Simulation summary

[HSE06 hybrid DFT] CsRbLi2SSe [Amm2]: mass density = 2.664 g/cm3, mean nearest-neighbour (NN) spacing = 2.641 Å, a = 5.249 Å, unit-cell parameter b = 5.179 Å, c = 15.74 Å, mean bond length between the Li site and its 4 nearest neighbours = 2.449 Å
[SevenNet-0 (machine-learned potential)] Y3PtLi2 intermetallic [P-3m1, #164] (remark: without LO-TO splitting): highest phonon wavenumber at q = 0 (without LO–TO splitting) = 259 cm-1